Simulation summary

| Formula | Space group | Case | Functional | Result |
|---|---|---|---|---|
| Ta3NbCo4Ge4 | #215 | +1% uniaxial strain along [110], other dimensions held | HSE06 | calculated smallest direct gap 1.957 eV; energy relative to the unstrained cell 1.704 meV/atom; uniaxial stress, positive in tension 3.611 GPa |
| RbNa2SbSeS3 | #8 | on the lattice of CsNa2SbSeS3 | DD-PBE0 | calculated smallest direct gap 4.158 eV |
| Lu2C3N6 | #155 | - | HSE06 | calculated smallest direct gap 5.028 eV |
| Sr2STe | P4/mmm | on the lattice of Ba2STe | PBEsol | calculated smallest direct gap 2.092 eV |
| InGa6Sb7 | #119 | - | HISS | calculated smallest direct gap 0.899 eV |
| Sr2Ca2Bi2S | #139 | -4.5% uniaxial strain along [001], other dimensions held | evGW0@r2SCAN | calculated smallest direct gap 1.368 eV |
| Mg2In2O5 | R3m | - | HSE06 | calculated smallest direct gap 3.195 eV |
| PbSiS2Se2 | #5 | - | vdW-DF-cx | calculated smallest direct gap 0.707 eV |